Computed values

Within LDA, WTeMo2O12 (space group Imm2) is found to have an average distance from Te to its 5 nearest neighbors of 1.893 Å.